DFT results

[r2SCAN] Y4ZrRuRhN (C2), spin-orbit: if heavy: phonon-limited resistivity at 300 K along the most conductive direction (r2SCAN, with any spin-orbit correction) = 142.83 μΩ·cm, ρ_max/ρ_min over directions (r2SCAN, SOC-corrected where applicable) = 2.11, electrical resistivity due to phonon scattering at 77 K in the Ziman approximation, using r2SCAN with any correction for spin-orbit interaction = 31.83 μΩ·cm, temperature coefficient of the phonon-limited resistivity at 300 K (r2SCAN, with any spin-orbit correction) = 0.357 % per K, τ_Drude (300 K, r2SCAN, SOC-corrected where applicable) = 8.2 fs, unscreened free-carrier plasma energy (r2SCAN meta-GGA, any SOC correction included) = 1.82 eV
[r2SCAN] BaAg₂ (No. 191), spin-orbit: if heavy: phonon-limited resistivity at 300 K along the most conductive direction (r2SCAN, with any spin-orbit correction) = 12.02 μΩ·cm, ρ_max/ρ_min over directions (r2SCAN, SOC-corrected where applicable) = 1.83, electrical resistivity due to phonon scattering at 77 K in the Ziman approximation, using r2SCAN with any correction for spin-orbit interaction = 3.19 μΩ·cm, temperature coefficient of the phonon-limited resistivity at 300 K (r2SCAN, with any spin-orbit correction) = 0.340 % per K, τ_Drude (300 K, r2SCAN, SOC-corrected where applicable) = 20.9 fs, unscreened free-carrier plasma energy (r2SCAN meta-GGA, any SOC correction included) = 4.07 eV
[r2SCAN] ScSi (No. 62), spin-orbit: if heavy: phonon-limited resistivity at 300 K along the most conductive direction (r2SCAN, with any spin-orbit correction) = 9.50 μΩ·cm, ρ_max/ρ_min over directions (r2SCAN, SOC-corrected where applicable) = 4.52, electrical resistivity due to phonon scattering at 77 K in the Ziman approximation, using r2SCAN with any correction for spin-orbit interaction = 1.51 μΩ·cm, temperature coefficient of the phonon-limited resistivity at 300 K (r2SCAN, with any spin-orbit correction) = 0.411 % per K, τ_Drude (300 K, r2SCAN, SOC-corrected where applicable) = 18.9 fs, ħω_p (r²SCAN) = 3.72 eV
[r2SCAN] zeta-V₄C₃, spin-orbit: if heavy: phonon-limited resistivity at 300 K along the most conductive direction (r2SCAN, with any spin-orbit correction) = 28.08 μΩ·cm, ρ_max/ρ_min over directions (r2SCAN, SOC-corrected where applicable) = 1.89, electrical resistivity due to phonon scattering at 77 K in the Ziman approximation, using r2SCAN with any correction for spin-orbit interaction = 1.82 μΩ·cm, phonon-limited (1/ρ)(dρ/dT) at T = 300 K = 0.464 % per K, τ_Drude (300 K, r2SCAN, SOC-corrected where applicable) = 14.1 fs, unscreened free-carrier plasma energy (r2SCAN meta-GGA, any SOC correction included) = 3.22 eV